Q: What does r2SCAN+rVV10 give for CaLaTe2 (P6_3/mmc)?
A: The number of electrons in occupied 5d states per La atom is 2.2, the number of electrons in occupied 4f states per La atom is 0.2, the centroid of the occupied La 4f PDOS (E_F = 0) is -2.42 eV, the number of electrons in occupied 5s states per Te atom is 1.7, the centroid of the occupied Te 5s PDOS (E_F = 0) is -12.00 eV and the number of electrons in occupied 5p states per Te atom is 4.9.

Q: What does DFT (r2SCAN) give for HfReSi2 (Pbam)?
A: The average partial charge on hafnium by Bader partitioning is 1.62 e, the average partial charge on rhenium by Bader partitioning is -0.93 e and the average partial charge on silicon by Bader partitioning is -0.34 e.